DFT-LDA run on a stack of α-In2Se3 (fourfold side down), α-In2Se3 (fourfold side down) and α-In2Se3 (fourfold side up) (bottom to top) in AbBcA CaAbC BaCcB stacking, sites lettered from the bottom, anions in capitals (remark: not checked against measurements) finished: fixed lattice constant (a = a_monolayer) = 3.982 Å
r²SCAN+rVV10 run on 4-layer WS2 slab with the stacking sequence AbA/BaB/AcA/CaC, atomic planes listed from the bottom, A/B/C for anions and a/b/c for cations finished: fixed lattice constant (a = a_monolayer) = 3.173 Å